First-principles data

compound	space group	case	theory	cleavage energy [J/m²]
rhombohedral NbSSe	R3m	atomically thin sheet, 1 layer	r²SCAN+rVV10	0.38
tetragonal gold(I) bromide	P42/ncm	atomically thin sheet, 2 layers	PBE+D3(BJ)	0.31
3R-MoSSe	R3m	sheet, 2 layers	MACE-MPA-0+D3(BJ) (machine-learned potential)	0.58
trigonal Mg4H2O5	P-3m1	atomically thin sheet, 1 layer	SevenNet-0+D3(BJ) (machine-learned potential)	0.58
monoclinic HfZrSe2Te2	P2/m	atomically thin sheet, 2 layers	PBE+D3(BJ)	0.50
CrSiTe3	R-3	sheet, 1 layer	rev-vdW-DF2	0.32
TaNbO2S2	Cm	sheet, 1 layer	PBE+D3(BJ)	0.46
rhombohedral niobium diselenide	R-3m	atomically thin sheet, 1 layer	PBE+D3(BJ)	0.57
1T-titanium diselenide	P-3m1	atomically thin sheet, 2 layers	PBE+D3(BJ)	0.60
hexagonal tungsten disulfide	P63/mmc	atomically thin sheet, 4 layers	PBE+D3(BJ)	0.59
monoclinic Sn2S3Se	Cm	atomically thin sheet, 2 layers	PET-OMAD-S+D3(BJ) (machine-learned potential)	0.54
monoclinic AlGaCl6	C2	atomically thin sheet, 2 layers	PET-MAD-S 1.6+D3(BJ) (machine-learned potential)	0.22